{"compound": "Si-H bond oxidation by peracetic acid (CH3CO3H) together with HF in water, with the Si(SiH3)(OH)2-H cluster representing silicon", "system": "+3 explicit H2O, [etchant] = 1 mol/L, preassociated, alternative to the lowest path, single-step oxidation", "method": "ωB97M-V/SMD//B3LYP-D4", "remark": "this method missed its lab check; probably too high, as this functional overestimates saddles with a long O-O bond", "free energy of activation ΔG_act (25 °C, max. rise from reactants or any prior minimum) [kJ/mol]": 129.3}
{"compound": "water attack on cluster-modeled SiO2 (Si(OSiH3)F2-OSiH3) with Si-O bond rupture in aqueous solution", "system": "associative mechanism in pure water, 6 extra explicit H2O, alternative to the lowest-energy path found", "method": "ωB97M-V/SMD//B3LYP-D4", "remark": "this method missed its lab check", "free energy of activation ΔG_act (25 °C, max. rise from reactants or any prior minimum) [kJ/mol]": 44.1}